compound & symmetry & case & observed & method & remark & result \\
\hline
marcasite-type OsP$_{2}$ & - & (010) slab, 8.8 Å thick layer & - & LAK & doubtful: it includes the strain energy of another functional's geometry & surface energy σ 1.7 J/m^2 \\
Pt$_{3}$Cd intermetallic & Pm$\bar{3}$m & substitutional As impurity at the Cd site ($\mathrm{As_{Cd}}$), 1 of 8 replaced & - & PBEsol & - & mean density of states in a window of roughly ±0.4 eV centred on E$_{F}$ 0.763 states/eV per atom \\
L10 FePd & P4/mmm & (110) slab, 5.7 Å thick layer & - & PBE & - & average nearest-neighbour interatomic distance 2.626 Å; vertical distance between the film's topmost and bottommost nuclei 3.867 Å; smallest interatomic separation 2.587 Å \\
NaSbTe2 & R-3m & neutral Cu interstitial, 28-atom cell & - & PBE0 & - & largest single-site spin moment (m$_{max}$) 0.040 Bohr magnetons \\
LaNi$_{2}$SnSi (lanthanum nickel tin silicide) & I4mm & substitutional As impurity at the Si site ($\mathrm{As_{Si}}$), 1 of 5 replaced & - & PBE & - & substitutional energy -0.3 eV \\
Sc$_{3}$Y$_{2}$InAl$_{3}$N$_{9}$ & P31m & - & - & PBEsol & - & formation energy from the elements -1.4 eV per atom \\
stishovite (SiO$_{2}$) & - & (100) slab, 14.7 Å thick layer & SiO2 (amorphous): mean surface energy 0.26 J/m² (296 K, total surface energy (enthalpy), heat of solution) & LAK & doubtful: it includes the strain energy of another functional's geometry & surface energy σ 1.3 J/m^2 \\
GeSi$_{2}$O$_{6}$ & C2 & neutral Ge vacancy ($\mathrm{V_{Ge}}$), supercell size: 36 atoms & - & revTPSS & - & net magnetic moment of the simulation cell (spin only) 4 Bohr magnetons; largest single-site spin moment (m$_{max}$) 0.742 Bohr magnetons \\